Simulation summary

According to SevenNet-l3i5 (machine-learned potential), Co3RuSc4 in P4/mmm, no. 123 has an elastic stiffness constant C44 of 20.15 GPa, a VRH Poisson's ratio of 0.389, a longitudinal sound speed in the polycrystalline material of 5.256 km s⁻¹, an isotropic aggregate VS of 2.238 km s⁻¹ and a Debye temperature from elastic constants of 301.7 K.

At the MACE-MPA-0 (machine-learned potential) level, AlFe4Si3 in P4/mmm, no. 123 (-2.4% biaxial strain in the (100) plane, other dimensions held) shows an energy difference ΔE with respect to the unstrained lattice of 29.07 meV atom⁻¹ and an average in-plane stress (σxx + σyy)/2 (tensile > 0) of -20.18 GPa.